Compound  System  Functional  Remark  (+1/0) charge transition level above the VBM of GaN [eV]  Thermodynamic transition level (+1/0), energy below the conduction band edge of GaN [eV]  Defect level (+1/0) above E_V of a-SiO2 [eV]  Trap depth below the conduction band of amorphous SiO2, +1/0 transition [eV]
Si-on-Ga substitution near the SiO2/polar GaN interfaces  3.3 Å into the GaN from interface 1, the Ga face, (0001), of GaN against SiO2, at a site bonded to 4 N  HSE  one site in one model; this method missed its lab check  2.94  0.27  3.97  3.50